Task: estimate the PBEsol with Hubbard-I f levels result for orthorhombic NpOsB4 (Cmmm, orthorhombic).
Answer: calculated band gap in the Hubbard-I approximation (zero or set by a 4f level) 0.0 eV

Q: What does PBEsol with Hubbard-I f levels give for tetragonal PuNiSi3 (I4mm, tetragonal)?
A: The calculated band gap in the Hubbard-I approximation (zero or set by a 4f level) is 0.0 eV.